Simulation summary

Within B3LYP-D4/C-PCM, the Si–O bond-breaking reaction in the etching of SiO2 by aqueous OH⁻ with N(CH3)4⁺, modeled by the Si(OH)2F-OSiH3 cluster (3 further explicit waters, etchant at 1 mol/L, its parts already together, associative path) (remark: this method missed its lab check) is found to have a Gibbs free energy rise ΔG (25 °C, between the two barrier-defining points of ωB97M-V) of 66.0 kJ mol⁻¹.
A Ga atom (bonded to 4 O; 3.49 Å from the defect) at interstitial H (charge -1; as H on metal; nearest metals Ga at 1.5 Å, In at 3.0 Å, Ga at 3.2 Å, Ga at 3.4 Å and Ga at 3.5 Å) in amorphous InGaZnO4 of low density (4.75 g/cm³) was studied in LAK on r2SCAN geometries (remark: such values missed their lab check; a learned potential made the glass; usually not the lowest form at this charge), where its C_Q(⁷¹Ga) equals 8.2 MHz.
MoCl5 adsorbed on a full inhibitor layer of HCOOH (bound by HCOOH → CHO2* + ½ H2; 7.2 per nm²), less one molecule per cell, on bare Mo(110) surface (1.54 nm² cell, gas at 10 Pa) was studied in transition-state theory on rev-vdW-DF2//r2SCAN+rVV10 (remark: not checked against measurements; with estimated vibrations), where its log₁₀ of the equilibrium fractional surface coverage of the undissociated molecule at 400 °C, reactions excluded equals -0.1.
Within B2GP-PLYP-D3(BJ)//ωB97X-D3(BJ), gaseous Si(O)H(OH) (name: hydrido(hydroxo)oxosilicon) (remark: not checked against measurements) is found to have a vertical ionization energy of 11.07 eV, an ionization energy (adiabatic) of 10.54 eV, an EA_ad of 0.48 eV and a VDE (anion) of 1.55 eV.
Within r2SCAN+rVV10, polar orthorhombic Hf0.25Zr0.75O2 with Ce substituting for 3.12% of the cations (stress-free, one quasi-random Zr24Hf7CeO64 cell, uniform polarization reversal with the polar and spacer layers swapping roles) (remark: not checked against measurements) is found to have an energy offset of the reversed-polarization state from the starting state, without dopant migration of -1.0 meV per formula unit and a spontaneous polarisation along c, taken as half the switched charge of 52.6 μC/cm2.
the CH3O adsorbate on the Co/Si-terminated CoSi(100) facet was studied in RPBE//rev-vdW-DF2 (remark: the same calculation in rev-vdW-DF2 missed its lab check), where its formation energy referenced to gas-phase CH4, H2O and H2 equals 0.79 eV.
Within HSE06 on r2SCAN+rVV10 geometries, polar orthorhombic Pca2₁ HfO2 with Al on an Hf site paired with a vacant O site at the 180° domain wall on (010) (with the tetragonal pattern reversed and the polar layers in register, which is locally Pbca, charge +1, defect at (0, 0, 0) and (-0.25, -0.25, -0.25) of the non-polar parent's cell, 3-fold O site, one defect per 53 Å² of wall) (remark: not checked against measurements; the defect partly reverses its neighbours; the defect changes its form as the wall passes; a layer can be half reversed, so the wall's places are only nominal; uncorrected for its images' field, which can attract the wall) is found to have a defect–wall interaction energy, with attraction counted as positive of -0.069 eV.
Be replacing B (BeB) in zincblende boron phosphide (charge -1, no free-carrier scattering) was studied in HSE06 (partly with r2SCAN force constants) + T-matrix and Boltzmann transport (remark: the same calculation in r2SCAN missed its lab check on dopants that give free carriers), where its 300 K lattice thermal conductivity at a defect density of 1E17 cm-3 equals 535 W/m-K, its phonon thermal conductivity at room temperature and a defect density of 1 × 10¹⁸ cm⁻³ equals 532 W/m-K, its 300 K lattice thermal conductivity at a defect density of 1E19 cm-3 equals 505 W/m-K, its lattice heat conductivity for 1 × 10²⁰ defects per cubic centimetre at room temperature equals 375 W/m-K and its lattice thermal conductivity (LTC) with 1 × 10^21 defects/cm^3 at room temperature equals 175 W/m-K.
Within rev-vdW-DF2, an antiparallel bilayer of PtS2 in AbC AcB stacking (sites lettered from the bottom, anions in capitals, doped by two symmetric gates, carriers at 300 K, atoms held fixed, steps are vacuum above minus below, each extrapolated to the plane midway between the outermost atoms) (remark: the same calculation in r2SCAN+rVV10 missed its lab check) is found to have an electrostatic potential step at ne = 3×10¹³ cm⁻² of 79.0 mV.
C2F5⁺ formation from gas-phase C2HF5 (e⁻ + C2HF5 → C2F5⁺ + H + 2e⁻) (parent molecule: pentafluoroethane) was studied in r2SCAN-D4//ωB97X-D3(BJ), where its minimum energy thermochemically required for the reaction at 0 K equals 13.43 eV.
Within transition-state theory on optB88-vdW//r2SCAN+rVV10, the reaction C2H5O* + H2 → EtOH + H* at a full inhibitor layer of ethanol (bound by EtOH → C2H5O* + ½ H2; 5.7 per nm²) on bare Ru(0001) (1.57 nm² cell, gas at 10 Pa) (remark: r2SCAN+rVV10 missed its lab check on layers' densities and losses) is found to have an EA (Arrhenius) for volatile product desorption at 250 °C of 0.58 eV and a log10 of the first-order rate constant for desorption of the gaseous product in s⁻¹ at 250 °C of 11.9.
interstitial H in a non-crystalline In-Ga-Zn mixed oxide (In:Ga:Zn = 2:1:1 by moles of metal) (171-atom sample no. 5) was studied in DD-PBE0 + transition-state theory with r2SCAN prefactors (remark: a learned potential made the glass; the activation energy is too high, to judge by measurements), where its lg(D / cm² s⁻¹) at 100 °C for q = +1 equals -22.5, its lg(D / cm² s⁻¹) at 200 °C for q = +1 equals -18.1, its lg(D / cm² s⁻¹) at 300 °C for q = +1 equals -15.1 and its lg(D / cm² s⁻¹) at 400 °C for q = +1 equals -13.1.